At the HSE06 level, NaPmMgBr6 (space group P-31c) (remark: 4f levels left out) shows a theoretical smallest direct gap of 5.13 eV.

At the HSE06 level, K5NaBr6 (space group C2/m) shows a theoretical smallest direct gap of 5.59 eV, a theoretical electronic band gap Eg with SOC included of 5.42 eV and a theoretical direct band gap with SOC of 5.42 eV.

At the HSE06 level, lithiowodginite (LiTa3O8) shows a theoretical smallest direct gap of 5.08 eV, a theoretical electronic band gap Eg with SOC included of 4.96 eV and a theoretical direct band gap with SOC of 5.06 eV.

At the HSE06 level, RbLiCrO4 (space group P31c) shows a theoretical smallest direct gap of 4.50 eV and a theoretical electronic band gap Eg with SOC included of 4.42 eV.

According to HSE06, Sr2LaMoO6 (space group P2_1/c) has a theoretical smallest direct gap of 1.63 eV.

At the HSE06 level, Sr2CaSbO6 (space group P2_1/c) shows a theoretical smallest direct gap of 0.49 eV.

At the HSE06 level, CuAlCl5 (space group C2/c) shows a theoretical smallest direct gap of 2.51 eV.

According to HSE06, Mg2ZnSb2 (space group P3m1) has a theoretical smallest direct gap of 1.27 eV and a theoretical electronic band gap Eg with SOC included of 0.00 eV.

According to HSE06, C26H12N4S2 (space group P-1) has a theoretical smallest direct gap of 1.02 eV and a theoretical electronic band gap Eg with SOC included of 1.01 eV.

At the HSE06 level, TaTe2 (space group C2/m) shows a theoretical smallest direct gap of 0.70 eV, a theoretical electronic band gap Eg with SOC included of 0.12 eV and a theoretical direct band gap with SOC of 0.54 eV.

According to HSE06, CsCa2Cl5 (space group Immm) has a theoretical smallest direct gap of 6.24 eV and a theoretical electronic band gap Eg with SOC included of 6.12 eV.

According to HSE06, YTaPd2Sn2 (space group Pmn2_1) has a theoretical smallest direct gap of 0.64 eV, a theoretical electronic band gap Eg with SOC included of 0.48 eV and a theoretical direct band gap with SOC of 0.65 eV.